Hf2NbMn (space group P4/mmm) was studied in DFT-r2SCAN, where its average manganese spin moment with its induced spin polarisation included equals 3.29 Bohr magnetons.
Within DFT-r2SCAN, Sc2TaRh3 (space group Cmmm) is found to have a Re(ε) at 633 nm of -2.1 and an imaginary part of the relative permittivity at 633 nm of 13.
Within r²SCAN+rVV10, Tl2Pa3Se8 (space group C2/m) is found to have a V/N of 33.6 Å3/atom.
Within DFT-r2SCAN, HfGaGe (space group Cmcm) is found to have an interband ε_2 at 3 eV of 21 and an interband ε_2 at 5 eV of 13.
Within r²SCAN+U, BiIn2CrO6 (space group R3) is found to have a VB1–VB2 splitting in the spin channel of the VBM of 0.12 eV.
Within DFT-r2SCAN, PdGa6 (space group Cmcm) is found to have a reflectance (λ = 450 nm) of 75 %, a reflectance (λ = 550 nm) of 76 %, a reflectance (λ = 633 nm) of 77 % and a reflectance (λ = 650 nm) of 77 %.
Within r²SCAN + spin-orbit coupling, C15H19NO2 (space group P-1) is found to have a VB spin splitting of 0.00 meV, a valence-band linear Rashba/Dresselhaus spin-splitting coefficient of 0.00 eV Å, a CB spin splitting of 0.00 meV and a linear spin-splitting coefficient of the conduction band of 0.00 eV Å.
Ce3ZnS6 (space group Cmc21) was studied in DFT-r2SCAN, where its E_form equals -2.02 eV atom⁻¹.